| crystal | theory | remark | migration barrier of the pair of substitutional Sb and a vacancy on Ru sites (along [1-210]) [eV] | migration barrier of the pair of substitutional Sb and a vacancy on Ru sites (along [10-1-1]) [eV] |
|---|---|---|---|---|
| Sb diffusion along the (10-12)[1-210] symmetric tilt grain boundary in hcp Ru | PBEsol | the same calculation in r2SCAN missed its lab check | 2.66 | 3.20 |